Calculated properties

MnFe [P4/mmm], (101) surface, 11.9 Å film by PBEsol (remark: doubtful) → nearest-neighbor distance averaged over all atoms 2.325 Å, distance between the top and bottom atomic planes of the slab 9.780 Å, minimum interatomic distance 2.301 Å
antimony tritelluride, ultrathin sheet by r2SCAN → ionization potential (IP) 5.18 eV